GGA-PBEsol gives SbTe$_4$ [P4/mcc] (+2.4% biaxial strain in the (001) plane) a relative change in the (001) interplanar spacing of -2.341 %.